DFT results

Task: estimate the r2SCAN result for tetragonal Zr3Rh2 [P4/mmm].
Answer: per-atom electron population of the occupied Zr(4d) states 3.0, Zr 4d-band center vs. EF (occupied states) -2.32 eV, per-atom electron population of the occupied Rh(4d) states 8.3 and Rh 4d-band center vs. EF (occupied states) -3.21 eV

Q: What does r2SCAN give for rhombohedral Ca2Y2Pt3 [R-3m]?
A: The electronic density of states at the Fermi level N(EF) is 0.65 per eV per atom.